DFT results

formula, symmetry, case, theory, remark, result
InAs, F-43m, "Y on In's site at the coherent twin boundary on (111), a rotation twin, charge 0", r2SCAN, not checked against measurements, segregation energy at the site closest to the fault plane (negative = bound) -0.057 eV; Δγ per 1% of sites (dilute random solution estimate) -1.1 mJ/m²
Cu, "Fm-3m, cubic", "Ag-Cl complex formed by replacing two Cu atoms with one Ag and one Cl, 108-site supercell, 2.82 Å apart, on lattice sites 2.53 Å apart, sharing no host neighbours", PBEsol on rescaled r²SCAN geometries, the same calculation in r2SCAN missed its lab check on indium's pairs in Cu and Ag, binding energy E_b (positive values indicate an attractive interaction) 0.082 eV
bare a-InGaZnO4, -, "etch step CF4(g) → CF3 (on 1 O) + F (on 1 Ga and 1 Zn) (CF4 breaking its C-F bond), 1.16 nm² surface cell", r²SCAN+rVV10, one patch of a glass that a learned potential made, scissile F–C bond length in the transition structure 1.99 Å; TS imag. freq. (lower limit) 306 1/cm
gas-phase reaction Sb(NEt2)3 → SbH(NEt2)2 + EtN=CHMe, -, -, r²SCAN-D4//PBE0-D3(BJ), not checked against measurements, single-step barrier height in enthalpy at 298 K 223.5 kJ/mol